Calculated properties

Q: What does r²SCAN give for the (11-20) surface of FeCo3Ni4 in R3m (6.1 Å film)?
A: The work function is 4.31 eV.